First-principles data

Q: What does r2SCAN-D4/SMD//B3LYP-D4 give for the aqueous cleavage of the Si-O bond of Si((CH2)3NH2)(OH)2-OSiH3 (a cluster model of a low-k film or a silane's monolayer) by acid hydrolysis with H3O⁺ (3 further explicit waters, etchant at 1 mol/L, associative path) (remark: this method missed its lab check; a structure keeps a stray imaginary mode)?
A: The Gibbs free energy change at 25 °C from the separated reactants to transition state 1 (Si-O bond-forming step) is 26.4 kJ mol⁻¹.

Task: estimate the PBE0-D3(BJ)/SMD//B3LYP-D4 result for the breaking of the silicon–germanium bond of SiH(GeH3)2-GeH3, a cluster mimicking SiGe, by the F⁻ anion with the NH4⁺ cation in water (3 further explicit waters, etchant at 1 mol/L, its parts already together, associative path) (remark: this method missed its lab check; no saddle was found, so a constrained structure stands in for it; in ωB97M-V/SMD it lies below a neighboring minimum, so is no barrier from that side).
Answer: Gibbs free energy change at 25 °C from the separated reactants to transition state 1 (Si-F bond-forming step) 60.4 kJ mol⁻¹

Task: estimate the PBE0-D3(BJ)/SMD//B3LYP-D4 result for Al–N bond cleavage in AlCl2(H2O)-NHAl(OH)2(H2O) (a cluster model of AlN) by HCl in aqueous solution (3 further explicit waters, etchant at 1 mol/L, its parts already together, a path on which the metal first binds the new group) (remark: this method missed its lab check; includes the metal's uptake of water; the metal may hold too few waters; forms with a further bridge, which can be much lower, were left out).
Answer: Gibbs free energy change at 25 °C from the separated reactants to transition state 1 (Al-Cl bond-forming step) 0.0 kJ mol⁻¹, ΔG(INT) relative to isolated reactants (bond unbroken, new metal-bound group other than H₂O, T = 25 °C) -3.6 kJ mol⁻¹, Gibbs free energy change ΔG on going from the separated reactants to the second TS (Al–N scission) at 25 °C 48.4 kJ mol⁻¹ and Gibbs free energy change from the separated reactants to the product complex at 25 °C -60.1 kJ mol⁻¹

Q: What does ωB97M-V/SMD//B3LYP-D4 give for Ge–O bond cleavage in GeH2(SiH3)-OH (a cluster model of SiGe) by F⁻ in aqueous solution (3 further explicit waters, etchant at 1 mol/L, associative path) (remark: this method missed its lab check; no saddle was found, so a constrained structure stands in for it)?
A: The Gibbs free energy change at 25 °C from the separated reactants to transition state 1 (Ge-F bond-forming step) is 65.7 kJ mol⁻¹ and the free-energy change from the separated reactants to the second transition state (Ge–O bond scission accompanied by hydrogen transfer) at 25 °C is 86.5 kJ mol⁻¹.

Task: estimate the r2SCAN-D4/SMD//B3LYP-D4 result for the H3PO4-promoted hydrolytic scission of the Si–O bond of SiF2-O in the cyclic cluster SiF2O(SiH2O) modelling strained SiO2, in water (3 further explicit waters, etchant at 1 mol/L, associative path) (remark: this method missed its lab check; no saddle was found, so a constrained structure stands in for it; in ωB97M-V/SMD it lies below a neighboring minimum, so is no barrier from that side).
Answer: Gibbs free energy change at 25 °C from the separated reactants to transition state 1 (Si-O bond-forming step) 22.1 kJ mol⁻¹

Q: What does ωB97M-V/C-PCM//B3LYP-D4 give for aq. H2O2 oxidation of GeH2(SiH3)-SiH3 (Ge-Si bond, SiGe cluster model) (4 further explicit waters, etchant at 1 mol/L, multistep oxidation) (remark: this method missed its lab check; no saddle was found, so a constrained structure stands in for it)?
A: The Gibbs free energy change at 25 °C from the separated reactants to transition state 1 (Si-O bond-forming step) is 111.3 kJ mol⁻¹.

Q: What does r2SCAN-D4/SMD//B3LYP-D4 give for the aqueous oxidation of the Ge-Si bond of GeH2F-SiH3 (a cluster model of SiGe) by HO2⁻ (3 further explicit waters, etchant at 1 mol/L, multistep oxidation) (remark: this method missed its lab check; no saddle was found, so a constrained structure stands in for it; in ωB97M-V/SMD it lies below a neighboring minimum, so is no barrier from that side)?
A: The Gibbs free energy change at 25 °C from the separated reactants to transition state 1 (Ge-O bond-forming step) is 11.7 kJ mol⁻¹.

Q: What does LC-ωPBE-D3(BJ)/SMD//B3LYP-D4 give for Si–Si oxidation in Si(OH)3–SiH2F (Si cluster model) by CH3COOOH(aq) (3 further explicit waters, etchant at 1 mol/L, multistep oxidation) (remark: this method missed its lab check; in ωB97M-V/SMD it lies below a neighboring minimum, so is no barrier from that side)?
A: The ΔG at 25 °C from the separated reactants to the first transition state (Si–O bond formation with hydrogen transfer) is 26.4 kJ mol⁻¹.

Task: estimate the ωB97M-V/C-PCM//B3LYP-D4 result for Si–N bond cleavage by F⁻ in the silicon nitride cluster model SiF3-N(SiH3)2 in aqueous solution (6 further explicit waters, etchant at 1 mol/L, associative path) (remark: this method missed its lab check; no saddle was found, so a constrained structure stands in for it).
Answer: Gibbs free energy change at 25 °C from the separated reactants to transition state 1 (Si-F bond-forming step) 30.2 kJ mol⁻¹

Task: estimate the PBE0-D3(BJ)/SMD//B3LYP-D4 result for the aqueous cleavage of the In-O bond of In(OH)2(H2O)-OZn(OH)(H2O)2 (a cluster model of an oxide of In, Ga, Zn or Sn, such as IGZO or ITO) by HCl (3 further explicit waters, etchant at 1 mol/L, its parts already together, a path on which the metal first binds the new group) (remark: this method missed its lab check; includes the metal's uptake of water; the metal may hold too few waters; forms with a further bridge, which can be much lower, were left out).
Answer: Gibbs free energy change at 25 °C from the separated reactants to transition state 1 (In-Cl bond-forming step) -31.9 kJ mol⁻¹, ΔG(INT) relative to isolated reactants (bond unbroken, new metal-bound group other than H₂O, T = 25 °C) -75.3 kJ mol⁻¹ and Gibbs free energy change ΔG on going from the separated reactants to the second TS (In–O scission) at 25 °C -39.7 kJ mol⁻¹

Q: What does ωB97M-V/SMD//B3LYP-D4 give for the aqueous-phase Si-C oxidation of Si(OH)2F-CH2SiH3 (cluster model of either SiC or SiCO) by H2O2 (3 further explicit waters, etchant at 1 mol/L, multistep oxidation) (remark: this method missed its lab check; in ωB97M-V/SMD it lies below a neighboring minimum, so is no barrier from that side)?
A: The ΔG at 25 °C from the separated reactants to the first transition state (Si–O bond formation with hydrogen transfer) is 58.9 kJ mol⁻¹.

Q: What does PBE0-D3(BJ)/SMD//B3LYP-D4 give for the NH3-assisted H2O2 oxidation of the Si-Si bond of the Si model cluster Si(SiH3)3-SiH3 in aqueous solution (3 further explicit waters, etchant at 1 mol/L, its parts already together, multistep oxidation) (remark: this method missed its lab check; the vibrations don't confirm a saddle)?
A: The Gibbs free energy change at 25 °C from the separated reactants to transition state 1 (Si-O bond-forming step) is 64.0 kJ mol⁻¹.

Q: What does ωB97M-V/SMD//B3LYP-D4 give for the aqueous cleavage of the Si-Si bond of SiH(OH)2-SiH3 (a cluster model of silicon) by water (helped by NH3) (3 further explicit waters, etchant at 1 mol/L, associative path) (remark: this method missed its lab check; in ωB97M-V/SMD it lies below a neighboring minimum, so is no barrier from that side)?
A: The Gibbs free energy change at 25 °C from the separated reactants to transition state 1 (Si-O bond-forming step) is 44.9 kJ mol⁻¹ and the Gibbs energy ΔG of transition state 2 (transfer of hydrogen) relative to the infinitely separated reactants at 25 °C is 48.5 kJ mol⁻¹.

Q: What does PBE0-D3(BJ)/SMD//B3LYP-D4 give for the aqueous cleavage of the Si-N bond of Si(OH)3-NHSiH3 (a cluster model of silicon nitride) by acid hydrolysis with H3O⁺ (no further explicit waters, etchant at 1 mol/L, associative path) (remark: this method missed its lab check; no saddle was found, so a constrained structure stands in for it; with so few waters the separated reactants lie too high, so the etchant seems too reactive)?
A: The Gibbs free energy change at 25 °C from the separated reactants to transition state 1 (Si-O bond-forming step) is -25.8 kJ mol⁻¹.

Task: estimate the r2SCAN-D4/SMD//B3LYP-D4 result for H3PO4-assisted hydrolysis of the Si–O bond in the SiO2 cluster model SiF3-OSi(OSiH3)3 in aqueous solution (3 further explicit waters, etchant at 1 mol/L, associative path) (remark: this method missed its lab check; no saddle was found, so a constrained structure stands in for it).
Answer: Gibbs free energy change at 25 °C from the separated reactants to transition state 1 (Si-O bond-forming step) 27.6 kJ mol⁻¹

Q: What does r2SCAN-D4/SMD//B3LYP-D4 give for the Si–Si oxidation reaction between the HO2⁻ anion and the SiF3–SiH3 molecular cluster model of silicon in water (3 further explicit waters, etchant at 1 mol/L, multistep oxidation) (remark: this method missed its lab check)?
A: The ΔG_TS1 vs. isolated reactants (Si–O bond making plus 2 H transfers, T = 25 °C) is 28.8 kJ mol⁻¹, the G_rel of the 1st intermediate (adduct, T = 25 °C, referenced to separated reactants) is -62.4 kJ mol⁻¹, the Gibbs energy at 25 °C of the 2nd TS (Si–O bond formation, 3 hydrogen transfers) minus that of the separated reactants is -14.3 kJ mol⁻¹, the ΔG(separated reactants → adduct Int2) at 25 °C is -39.1 kJ mol⁻¹ and the Int3 adduct free energy vs. free reactants (25 °C) is -59.6 kJ mol⁻¹.